First-principles data

Task: estimate the PET-OMat-S (machine-learned potential) result for Sc₄Pd₂AuGa (space group R-3m, #166).
Answer: shear modulus (Hill average) 28.00 GPa, Young's modulus (Hill average) 76.63 GPa, elastic constant C11 142.3 GPa, elastic constant C12 81.82 GPa, elastic constant C13 70.20 GPa and elastic constant C33 144.8 GPa

Task: estimate the HSE06 result for the (11-20) ordered MgSe₀.₅Te₀.₅ surface (space group R-3m, #166) (8.0 Å film).
Answer: mean distance to the nearest neighbour 2.613 Å, distance between the film's outermost nuclei 6.913 Å and shortest distance between two atoms 2.539 Å

Task: estimate the HSE06 result for the (110) LaYRuCu surface (space group F-43m, #216) (4.9 Å film).
Answer: calculated band gap 0.00 eV

Task: estimate the r²SCAN result for Sc3Zr (space group Pmmn).
Answer: calculated band gap 0.00 eV

Q: What does HSE06 give for the (10-10) La₂RuCo₃ surface (space group P6₃/mmc, #194) (13.3 Å film)?
A: The calculated band gap is 0.00 eV.

Q: What does TM give for a neutral platinum vacancy defect (v_Pt) (next to 3 Co, 4 Fe, 1 Ni and 4 Pt) in Fe₃Co₂Pt₃Ni₄ (space group Pm, #6) (24-atom cell, from the pure elements) (remark: doubtful: it includes the strain energy of another functional's geometry)?
A: The formation energy is 2.17 eV.

Task: estimate the r2SCAN+D3(BJ)-ATM result for the (111) Ca₂RuH₆ surface (space group Fm-3m, #225) (16.4 Å film).
Answer: electron affinity 1.26 eV

Q: What does HSE06 give for a slab cut parallel to the (110) plane of Ti₃Te₄ (about 7 Å thick, with S for the outermost Te) (remark: doubtful)?
A: The ionization potential is 4.91 eV.